- fluorine incorporated in place of oxygen in an amorphous Ga-Zn-O network (Ga-to-Zn ratio of 1 to 5), site average (5 sites), 4 Zn around the replaced O: HSE06 hybrid DFT (remark: a learned potential made the glass; not checked against measurements) Fermi level, counted upwards from the conduction band minimum, at which the ion takes two electrons and parts into a neutral O vacancy and a distant ion (charge +1) 0.10 eV
- fluorine incorporated in place of oxygen in an amorphous In-Zn-O network (In-to-Zn ratio of 2 to 1), site mean: HISS (remark: a learned potential made the glass; not checked against measurements; the sites that gave a value needn't be typical; some of the neutral vacancies are shallow in r2SCAN, and may ionise in a larger cell) Fermi level, counted upwards from the conduction band minimum, at which the ion takes two electrons and parts into a neutral O vacancy and a distant ion (charge +1) 0.59 eV
- a-InGaZnO (In:Ga:Zn = 1:4:1) with one O atom replaced by F, in place of an O atom that had two Ga neighbors at 1.87 and 2.10 Å and one In neighbor at 2.18 Å: HSE06 (relaxed in HSE06) (remark: a learned potential made the glass; not checked against measurements; one site in one model) Fermi level, counted upwards from the conduction band minimum, at which the ion takes two electrons and parts into a neutral O vacancy and a distant ion (charge +1) 0.93 eV
- substitutional Cl at the O site in amorphous InGaZnO$_4$ quenched at 270 K/ps, site: O, original bond lengths: O–Zn 1.87 and 1.98 Å, O–In 2.08 and 2.22 Å: r2SCAN meta-GGA (remark: a learned potential made the glass; not checked against measurements; one site in one model; includes a lasting rearrangement of the glass) Fermi level, counted upwards from the conduction band minimum, at which the ion takes two electrons and parts into a neutral O vacancy and a distant ion (charge +1) 0.78 eV
- F on O's site in amorphous Ga-Zn oxide (Ga:Zn = 5:1), at an O site originally bonded to Ga at 1.87 Å, Ga at 1.93 Å, Ga at 1.95 Å: HISS (remark: a learned potential made the glass; not checked against measurements; one site in one model; includes a lasting rearrangement of the glass) Fermi level, counted upwards from the conduction band minimum, at which the ion takes two electrons and parts into a neutral O vacancy and a distant ion (charge +1) -0.22 eV
- Cl on O's site in amorphous In-Ga-Zn oxide (In:Ga:Zn = 1:1:2), at an O site originally bonded to Zn at 1.94 Å, Zn at 2.00 Å, In at 2.12 Å, Ga at 2.14 Å: DD-PBE0 (remark: a learned potential made the glass; not checked against measurements; one site in one model; includes a lasting rearrangement of the glass) Fermi level, counted upwards from the conduction band minimum, at which the ion takes two electrons and parts into a neutral O vacancy and a distant ion (charge +1) -0.08 eV
- chlorine incorporated in place of oxygen in an amorphous In-Ga-O network (In-to-Ga ratio of 1 to 1), site mean: HISS (remark: a learned potential made the glass; not checked against measurements; the sites that gave a value needn't be typical) Fermi level, counted upwards from the conduction band minimum, at which the ion takes two electrons and parts into a neutral O vacancy and a distant ion (charge +1) 0.42 eV
- a-InGaZnO (In:Ga:Zn = 2:1:2) with one O atom replaced by Cl, site mean: HISS (remark: a learned potential made the glass; not checked against measurements; some of the neutral vacancies are shallow in r2SCAN, and may ionise in a larger cell) Fermi level, counted upwards from the conduction band minimum, at which the ion takes two electrons and parts into a neutral O vacancy and a distant ion (charge +1) 0.27 eV